Simulation summary

| compound | symmetry | functional | result |
|---|---|---|---|
| Hf3MnAl3Si2 | P-62m | r²SCAN | sizes of spin moments (with spin-orbit coupling, Mn) 1.91 μB |
| LaY2PdPt2Sn3 | Amm2 | r²SCAN | field gradient Vzz (La) 5.11 ×10²¹ V/m²; field gradient's asymmetry (La) 0.26; quadrupole coupling size (La) 25.5 MHz; highest NQR line (La) 5.42 MHz; field gradient Vzz (Y) 3.49 ×10²¹ V/m²; field gradient's asymmetry (Y) 0.42 |
| Ba2FeInO5 | Imma | HSE | calculated least direct gap 3.12 eV |
| Y2Ag3ScTe6 | C2/m | r2SCAN+rVV10 | elastic constant (C46) 11.6 GPa |
| Sc8Si3AsTe4 | R-3m | r²SCAN | electrons per atom (filled shells, Sc 3d) 1.8; band centre from the Fermi level (filled shells, Sc 3d) -2.46 eV; electrons per atom (filled shells, Si 3p) 3.4; band centre from the Fermi level (filled shells, Si 3p) -1.91 eV; electrons per atom (filled shells, As 4s) 1.6; band centre from the Fermi level (filled shells, As 4s) -11.21 eV |
| Li4CrW3O12 | P1 | r2SCAN+U | energy above hull 35 meV/atom; density 6.80 g/cm³ |
| C14H18Ag2Br4N2 | P21/c | r2SCAN+rVV10 | electrons per atom (filled shells, Ag 4d) 9.9; band centre from the valence band top (filled shells, Ag 4d) -1.94 eV; electrons per atom (filled shells, C 2p) 2.7; band centre from the valence band top (filled shells, C 2p) -5.77 eV; electrons per atom (filled shells, N 2p) 2.5; band centre from the valence band top (filled shells, N 2p) -6.55 eV |
| PbCu(SO4)(OH)2 | P21/m | r2SCAN+U+rVV10 | formation energy -1.36 eV per atom |
| Y3BeCrS7 | P63 | r²SCAN | electrons per atom (filled shells, Y 4d) 1.7; electrons per atom (filled shells, Cr 3d) 4.8; band centre from the valence band top (filled shells, Cr 3d) -2.41 eV; electrons per atom (filled shells, S 3p) 4.7; band centre from the valence band top (filled shells, S 3p) -2.39 eV |
| C36H42Cr | C2 | r2SCAN+rVV10 shifted to the HSE06 gap | onset of direct absorption at 1 per μm 2.99 eV; calculated onset above band gap 0.03 eV; onset of direct absorption at 10 per μm 2.99 eV; direct absorption at 589 nm 0.00 per μm; efficiency of an ideal solar cell 0.5 μm thick by direct absorption 4.0 % |
| MgZnF4 | Pnc2 | r²SCAN | electron density of states mass 0.52 m_e; effective density of conduction states at 300 K 9.3e+18 per cm³; distance to the next conduction band 4.18 eV; hole mass 2.8 m_e; hole density of states mass 5.8 m_e; effective density of valence states at 300 K 3.5e+20 per cm³ |
| La2Zn3Al | Fmmm | r²SCAN | mean Bader basin volume (La) 24.2 Å³; mean Bader basin volume (Zn) 23.6 Å³; mean Bader basin volume (Al) 22.6 Å³ |